Simulation summary

Calculations on a (001)-oriented surface of Rb2MgHfO2F4 (P4/mmm, #123) with r2SCAN meta-GGA yield a specific surface energy of 0.49 J/m2.
Calculations on beta-Sr2SiO4 (P21/c) with r2SCAN+rVV10 yield an average volume per atom of 13.8 Å³/atom.
With r2SCANh, we obtain for Al4Si33C36 (P1, #1) an enthalpy of formation of -0.26 eV per atom.
With r2SCAN+U, we obtain for titanium(IV) oxide (C2/m, #12) a density of 4.01 g cm⁻³ and a decomposition energy ΔE_d (compound minus competing phases) of 45 meV atom⁻¹. When TiO2 (phase not stated) is measured, the density is 4.17 g/cm³.